Calculated properties

Calculations on orthorhombic NbTa$_{2}$Si$_{6}$ (C222) with LDA (remark: doubtful: it includes the strain energy of another functional's geometry) yield an energy of formation of -0.60 eV per atom.